DFT results

HSE06, on the structure from r2SCAN+U, of the electrons alone, at long wavelengths run on MnVO3 (space group Cc) finished: index of refraction (n) = 2.553, birefringence = 0.262
HSE06, on the structure from r2SCAN+U, of the electrons alone, at long wavelengths run on GdTiMoO6 (space group P212121) finished: index of refraction (n) = 2.387, birefringence = 0.017
HSE06, on the structure from r2SCAN+U, of the electrons alone, at long wavelengths run on Ta2V4O9 (space group P321) finished: index of refraction (n) = 2.464, birefringence = 0.035
HSEsol, of the electrons alone, at long wavelengths run on Sb4BO6(BO3) (space group P21) finished: index of refraction (n) = 1.692, birefringence = 0.269
r2SCANh, of the electrons alone, at long wavelengths run on SrHgTi2O6 (space group P42mc) finished: index of refraction (n) = 2.403, birefringence = 0.113
HSE06, of the electrons alone, at long wavelengths run on Cu2Ti5Nb4O21 (space group C2) finished: index of refraction (n) = 2.206, birefringence = 0.145
r2SCANh, of the electrons alone, at long wavelengths run on ScTaO4 (space group I41/a) finished: index of refraction (n) = 2.138, birefringence = 0.115
r2SCANh, of the electrons alone, at long wavelengths run on lutetium tungstate (Lu2W3O12) (space group Ia-3d) finished: index of refraction (n) = 1.673, birefringence = 0.000
r2SCAN, of the electrons alone, at long wavelengths run on ZrMo6O20 (space group P-1) finished: index of refraction (n) = 2.170, birefringence = 0.166
HSE06, on the structure from r2SCAN+U, of the electrons alone, at long wavelengths run on Fe5NbO10 (space group P-1) finished: index of refraction (n) = 2.401, birefringence = 0.165
r2SCAN+U, of the electrons alone, at long wavelengths run on Ca7Cr4O16(PO4)2 (space group P1) finished: index of refraction (n) = 1.731, birefringence = 0.026
r2SCANh, of the electrons alone, at long wavelengths run on bismuth pyrotitanate (Bi2Ti2O7) (space group P41212) finished: index of refraction (n) = 2.478, birefringence = 0.018
HSEsol, of the electrons alone, at long wavelengths run on CaI2Cl4 (space group Imma) finished: index of refraction (n) = 1.803, birefringence = 0.605
r2SCAN, of the electrons alone, at long wavelengths run on Si17C18 (space group Cm) finished: index of refraction (n) = 2.579, birefringence = 0.033
HSE06, on the structure from r2SCAN, of the electrons alone, at long wavelengths run on Ca2Ru2O7 (space group P21) finished: index of refraction (n) = 2.614, birefringence = 0.255
PBEsol+U, of the electrons alone, at long wavelengths run on Ca4FeO5 (space group C2/m) finished: index of refraction (n) = 2.044, birefringence = 0.019